{"compound": "Ga3AlP3As", "space_group": "Cm", "system": "+3% uniaxial strain along [010]", "method": "GW (G0W0@PBE)", "calculated band gap [eV]": 1.78}
{"compound": "SrPbZrTiO6", "space_group": "Pmm2", "system": "+1.5% uniaxial strain along [001]", "method": "HSE", "calculated band gap [eV]": 3.71}
{"compound": "Zn6PAs3", "space_group": "R-3m", "method": "GGA-PBE", "calculated band gap [eV]": 0.00}
{"compound": "Be9Hf6Ni8Ga6", "space_group": "Fm-3m", "method": "GGA-PBE", "largest single-site spin moment (m_max) [Bohr magnetons]": 0.000}